Computed values

InGaN2 [P3m1, trigonal], +3% biaxial strain in the (11-20) plane, other dimensions held / DFT-PBEsol / mean distance to the nearest neighbour: 2.055 Å / shortest distance from N to its first shell of neighbours: 1.968 Å / longest distance from N to its first shell of neighbours: 2.232 Å
Al2O3 (aluminium oxide) [R3m, rhombohedral], +1.5% uniaxial strain along [11-20], other dimensions held / DFT-PBE / mean distance to the nearest neighbour: 1.887 Å / shortest distance from O to its first shell of neighbours: 1.764 Å / longest distance from O to its first shell of neighbours: 2.026 Å
Mo2RuCoSi2 [Pmmm, orthorhombic], +2.4% biaxial strain in the (001) plane, other dimensions held / DFT-PBE / mean distance to the nearest neighbour: 2.466 Å / shortest distance from Si to its first shell of neighbours: 2.423 Å / longest distance from Si to its first shell of neighbours: 3.027 Å
GaAlSb2 [R3m, rhombohedral], +2.4% biaxial strain in the (0001) plane, other dimensions held / DFT-PBEsol / mean distance to the nearest neighbour: 2.685 Å / shortest distance from Al to its first shell of neighbours: 2.694 Å / longest distance from Al to its first shell of neighbours: 2.709 Å